* CdHg2Zn2S5 (I-4m2): DFT (r2SCAN) electron effective mass 0.12 m₀